Simulation summary

When Sr3Fe2SnO9 (strontium iron tin oxide) (P-3m1) is calculated with LDA, the density of states within about 0.4 eV of the Fermi energy is 0.305 states/eV per atom, the spin polarization P close to the Fermi level is -25.60 % and the max. atomic spin moment ms is 2.676 Bohr magnetons.